compound; symmetry; method; result
C4H5N2O3P; P2_1/c; r2SCAN+rVV10; "hole mass (along b) 1.8 m_e; hole mass (at 30° from the normal to the bc plane) 8.1 m_e"
NaCuScCl6; C2; r2SCAN; hole mass (along [10−1]) 1.7 m_e
MgSe2; R-3m; r2SCAN; "hole mass (in the ab plane) 0.60 m_e; hole mass (along c) 0.55 m_e"
SbPCl4F6; P4/n; r2SCAN+rVV10; "hole mass (in the ab plane) 8.7 m_e; hole mass (along c) 38 m_e"
Cs2PuO4; I4/mmm; r2SCAN; hole mass (in the ab plane) 10 m_e
Cs2ThBr6; P-3m1; r2SCAN+rVV10; "hole mass (in the ab plane) 2.8 m_e; hole mass (along c) 1.9 m_e"
NaNiZr2F11; C2/m; r2SCAN+U; "hole mass (along a) 11 m_e; hole mass (along b) 20 m_e"
InRuO4; P2_1/c; r2SCAN; "hole mass (along b) 2.6 m_e; hole mass (along c) 2.8 m_e"
BaLa2WO7; P2_1/c; r2SCAN; "hole mass (at 11° from c) 5.2 m_e; hole mass (along b) 5.9 m_e; hole mass (at 11° from the normal to the bc plane) 12 m_e"
C26H16CuN4O4; P-1; r2SCAN+rVV10; hole mass (along [1−10]) 19 m_e
CuSeCl; Cmce; r2SCAN+rVV10; "hole mass (along a) 0.34 m_e; hole mass (along c) 0.34 m_e; hole mass (along b) 4.8 m_e"
KLuS2; P63/mmc; r2SCAN+rVV10; "hole mass (in the ab plane) 0.61 m_e; hole mass (along c) 38 m_e"
C16H13BrN2O2; P-1; r2SCAN+rVV10; "hole mass (at 13° from the normal to the ab plane) 13 m_e; hole mass (at 15° from a) 21 m_e; hole mass (at 12° from b) 30 m_e"
Li7Co5O12; P-1; r2SCAN+U; "hole mass (at 3° from [1−10]) 3.6 m_e; hole mass (at 3° from [110]) 4.2 m_e; hole mass (normal to the ab plane) 18 m_e"
Li2HgO2; I4/mmm; r2SCAN; "hole mass (in the ab plane) 1.4 m_e; hole mass (along c) 2.6 m_e"
C10H15N9Zn; P-1; r2SCAN+rVV10; "hole mass (at 13° from [1−10]) 9.4 m_e; hole mass (at 7° from [111]) 19 m_e; hole mass (at 7° from [11−1]) 30 m_e"
CaGa2O4; Pna2_1; r2SCAN; "hole mass (along b) 9.2 m_e; hole mass (along c) 17 m_e; hole mass (along a) 19 m_e"
Sr2TaN3; Cmc2_1; r2SCAN; "hole mass (along c) 3.2 m_e; hole mass (along a) 3.7 m_e; hole mass (along b) 7.7 m_e"
Rb6PbCl8; R-3; r2SCAN+rVV10; hole mass (in the ab plane) 15 m_e
beta-AgIO3; -; r2SCAN+rVV10; "hole mass (along a) 3.4 m_e; hole mass (along b) 5.0 m_e; hole mass (along c) 10 m_e"
WO2(SeO3); Cc; r2SCAN; "hole mass (along c) 1.2 m_e; hole mass (along b) 1.6 m_e; hole mass (normal to the bc plane) 15 m_e"
KBiP4O12; P2_1/c; r2SCAN; "hole mass (at 3° from a) 2.5 m_e; hole mass (along b) 2.7 m_e"
C8H12CuN4O6V2; P2_1/c; r2SCAN+rVV10; hole mass (along b) 45 m_e
TlDyTe2; R-3m; r2SCAN+rVV10; "hole mass (in the ab plane) 0.27 m_e; hole mass (along c) 0.16 m_e"